{"formula": "INT2 for Si–Ge cleavage by HF in the SiGe cluster model Si(GeH₃)₂(OH)-GeH₃ in aqueous solution", "case": "3 further explicit waters, etchant at 1 mol/L, associative path; at this point: with the bond broken and a new group on the center", "xc": "ωB97M-V/SMD//B3LYP-D4", "intrinsic atomic orbital (IAO) charge on the Si center [e]": 1.17, "leaving-germanium IAO charge [e]": -0.33, "Wiberg index of the Si–F bond just formed": 0.60}
{"formula": "third transition state in the aqueous cleavage of the Si-Si bond of Si(SiH3)(OH)2-SiH3 (a cluster model of silicon) by NH2O⁻", "case": "3 further explicit waters, etchant at 1 mol/L, associative path; at this point: H transfer", "xc": "ωB97M-V/SMD//B3LYP-D4", "intrinsic atomic orbital (IAO) charge on the Si center [e]": 1.50, "leaving-silicon IAO charge [e]": -0.06}
{"formula": "second intermediate in the aqueous cleavage of the Si-Si bond of SiH2F-SiH3 (a cluster model of silicon) by OH⁻", "case": "3 further explicit waters, etchant at 1 mol/L, associative path; at this point: with the bond broken and a new group on the center", "xc": "ωB97M-V/SMD//B3LYP-D4", "intrinsic atomic orbital (IAO) charge on the Si center [e]": 1.43, "leaving-silicon IAO charge [e]": -0.20, "Wiberg index of the Si–O bond just formed": 0.83}
{"formula": "second intermediate species formed when an aqueous HF₂⁻ ion breaks the silicon–germanium bond of the SiGe model compound Si(GeH₃)(OH)₂-GeH₃", "case": "3 further explicit waters, etchant at 1 mol/L, associative path; at this point: with the bond broken and a new group on the center", "xc": "ωB97M-V/SMD//B3LYP-D4", "intrinsic atomic orbital (IAO) charge on the Si center [e]": 1.62, "leaving-germanium IAO charge [e]": -0.37, "Wiberg index of the Si–F bond just formed": 0.60}
{"formula": "fourth transition state in the aqueous cleavage of the Si-Ge bond of Si(GeH3)(OH)2-GeH3 (a cluster model of SiGe) by H2F3⁻", "case": "3 further explicit waters, etchant at 1 mol/L, associative path; at this point: 5 H transfers", "xc": "ωB97M-V/SMD//B3LYP-D4", "intrinsic atomic orbital (IAO) charge on the Si center [e]": 1.59, "leaving-germanium IAO charge [e]": -0.14}
{"formula": "second transition state in the aqueous cleavage of the Si-Si bond of SiH-Si under the dimer of a nine-atom cage cut from Si(100) and capped with H (a cluster model of silicon) by HF", "case": "3 further explicit waters, etchant at 1 mol/L, direct path with no adduct; at this point: 2 H transfers", "xc": "ωB97M-V/SMD//B3LYP-D4", "intrinsic atomic orbital (IAO) charge on the Si center [e]": 0.73, "leaving-silicon IAO charge [e]": -0.27}
{"formula": "third transition state in the aqueous cleavage of the Si-H bond of SiH(SiH3)2-H (a cluster model of silicon) by OH⁻", "case": "4 further explicit waters, etchant at 1 mol/L, associative path; at this point: H transfer", "xc": "ωB97M-V/SMD//B3LYP-D4", "intrinsic atomic orbital (IAO) charge on the Si center [e]": 0.69, "leaving-hydrogen IAO charge [e]": -0.44}
{"formula": "the second intermediate in the aqueous oxidation of the Si-Si bond of SiF-Si across the dimer of a nine-atom cage cut from Si(100) and capped with H (a cluster model of silicon) by HO2⁻", "case": "3 further explicit waters, etchant at 1 mol/L, multistep oxidation; at this point: with the bond broken and a new group on the center", "xc": "ωB97M-V/SMD//B3LYP-D4", "intrinsic atomic orbital (IAO) charge on the Si center [e]": 1.13, "leaving-silicon IAO charge [e]": -0.43, "Wiberg index of the Si–O bond just formed": 0.80}
{"formula": "intermediate in the aqueous cleavage of the Si-Si bond of Si(OH)-Si at a corner of a ten-atom cage cut from silicon and capped with H, as on a (111) face (a cluster model of silicon) by OH⁻", "case": "3 further explicit waters, etchant at 1 mol/L, direct path with no adduct; at this point: with the bond broken and a new group on the center", "xc": "ωB97M-V/SMD//B3LYP-D4", "intrinsic atomic orbital (IAO) charge on the Si center [e]": 1.11, "leaving-silicon IAO charge [e]": -0.31}
{"formula": "second intermediate in the aqueous cleavage of the Si-Si bond of Si(OH)3-SiH3 (a cluster model of silicon) by water (helped by ethylenediamine)", "case": "3 further explicit waters, etchant at 1 mol/L, associative path; at this point: with the bond broken and a new group on the center", "xc": "ωB97M-V/SMD//B3LYP-D4", "intrinsic atomic orbital (IAO) charge on the Si center [e]": 1.93, "leaving-silicon IAO charge [e]": -0.26}
{"formula": "third transition state in the aqueous cleavage of the Si-Si bond of Si(SiH3)F2-SiH3 (a cluster model of silicon) by water (helped by F⁻)", "case": "3 further explicit waters, etchant at 1 mol/L, associative path; at this point: H transfer", "xc": "ωB97M-V/SMD//B3LYP-D4", "intrinsic atomic orbital (IAO) charge on the Si center [e]": 1.63, "leaving-silicon IAO charge [e]": -0.12}
{"formula": "fourth transition state in the aqueous cleavage of the Si-Si bond of SiH2(OH)-SiF3 (a cluster model of silicon) by water", "case": "3 further explicit waters, in pure water, associative path; at this point: 2 H transfers", "xc": "ωB97M-V/SMD//B3LYP-D4", "intrinsic atomic orbital (IAO) charge on the Si center [e]": 1.37, "leaving-silicon IAO charge [e]": 1.28}
{"formula": "third transition state in the aqueous cleavage of the Si-Si bond of SiH(OSiH3)(SiH3)-SiH3 (a cluster model of silicon's native oxide) by HF2⁻", "case": "3 further explicit waters, etchant at 1 mol/L, associative path; at this point: 2 H transfers", "xc": "ωB97M-V/SMD//B3LYP-D4", "intrinsic atomic orbital (IAO) charge on the Si center [e]": 1.27, "leaving-silicon IAO charge [e]": -0.16}
{"formula": "intermediate in the aqueous cleavage of the Si-Si bond of Si(OH)-Si under the dimer of a nine-atom cage cut from Si(100) and capped with H (a cluster model of silicon) by water", "case": "3 further explicit waters, in pure water, direct path with no adduct; at this point: with the bond broken and a new group on the center", "xc": "ωB97M-V/SMD//B3LYP-D4", "intrinsic atomic orbital (IAO) charge on the Si center [e]": 1.08, "leaving-silicon IAO charge [e]": -0.32}
{"formula": "the second intermediate in the aqueous cleavage of the Si-Sn bond of Si(OH)3-SnH3 (a cluster model of SiGeSn) by water", "case": "3 further explicit waters, in pure water, associative path; at this point: with the bond broken and a new group on the center", "xc": "ωB97M-V/SMD//B3LYP-D4", "intrinsic atomic orbital (IAO) charge on the Si center [e]": 1.96, "leaving-tin IAO charge [e]": -0.18}
{"formula": "second intermediate species formed when an aqueous OH⁻ ion breaks the silicon–tin bond of the SiGeSn model compound Si(OH)₃-SnH₃", "case": "3 further explicit waters, etchant at 1 mol/L, associative path; at this point: with the bond broken and a new group on the center", "xc": "ωB97M-V/SMD//B3LYP-D4", "intrinsic atomic orbital (IAO) charge on the Si center [e]": 1.94, "leaving-tin IAO charge [e]": -0.09}